Simulation summary

| crystal | space group | system | theory | remark | valence band maximum below the vacuum level [eV] |
|---|---|---|---|---|---|
| PdNb₂O₆ | C2/c | (100) slab | r2SCAN+U+rVV10 | - | 5.83 |
| PbSnO₃ | I4/m | (110) slab | r²SCAN | - | 5.44 |
| CuMgVO₄ | Cmcm | (010) slab | r²SCAN | - | 5.86 |
| B2 CsF | - | (211) slab | r²SCAN | - | 5.37 |
| Pb₃GeTe₄ | P4/mmm | (110) slab | r2SCAN+rVV10 | - | 4.72 |
| W₃I₇ | C2/c | (010) slab | r²SCAN | - | 5.86 |
| La₃Au₃Sb₄ | I4̄3d | (110) slab | r²SCAN | - | 4.60 |
| MgHg₈Cd₇O₁₆ | C2/m | (120) slab | r²SCAN | - | 5.40 |
| sulvanite Cu₃NbSe₄ | - | (100) slab | r²SCAN | - | 4.72 |
| NiV₂O₆ | C2/c | (110) slab | r2SCAN+U+rVV10 | - | 8.60 |
| CsCuO | I4/mmm | (110) slab | r2SCAN+rVV10 | - | 2.28 |
| scheelite-type BaWO4 | I41/a | (001) surface | r²SCAN | - | 7.20 |
| Cs2NiO2 | I4/mmm | (110) surface | r2SCAN+U | - | 4.26 |
| Ca3C3Cl2 | Cmcm | (130) surface | r2SCAN+rVV10 | - | 3.32 |
| CaNbO₄ | P1̄ | (110) slab | r²SCAN | - | 6.17 |
| MgIn₂SnAs₄ | I4̄2m | (102) slab | r2SCAN+rVV10 | - | 5.18 |
| HgZn₂Te₃ | Cc | (010) slab | r2SCAN+rVV10 | - | 5.30 |
| Li₂MnN₂ | Ibam | (010) slab | r²SCAN | - | 3.08 |
| Tl₂Te₃ | C2/c | (101̄) slab | r²SCAN | - | 4.79 |
| NaGaTe₂ | I4/mcm | (110) slab | r²SCAN | - | 4.03 |
| AgScW₂O₈ | P2/c | (010) slab | r²SCAN | - | 6.51 |
| K₂SnTe₃ | Cmce | (110) slab | r²SCAN | - | 5.05 |
| Na2Pb3S4 | C2/m | (31-2) surface | r2SCAN+rVV10 | - | 4.55 |
| ThTi₂O₆ | C2/m | (201̄) slab | r²SCAN | - | 7.52 |
| Nd₃S₂Br₅ | Pnma | (010) slab | r2SCAN+rVV10 | 4f levels left out | 7.26 |
| Nd₈Cr₇RhO₂₄ | P1̄ | (023̄) slab | r2SCAN+U | 4f levels left out | 5.02 |
| LaGaTe₂ | R3̄m | (0001) slab | r²SCAN | - | 4.62 |
| ZrSe₃ | P2₁/m | (001) slab | r2SCAN+rVV10 | - | 5.63 |
| La₄Ti₃O₁₂ | R3̄ | (0001) slab | r²SCAN | - | 5.50 |
| SrCu₂GeS₄ | P3₂21 | (011̄2) slab | r2SCAN+rVV10 | - | 5.30 |
| Cs₂KAuGe₄ | Pmmn | (110) slab | r²SCAN | - | 1.70 |
| trigonal Rb₂GeF₆ | - | (0001) slab | r²SCAN | - | 8.06 |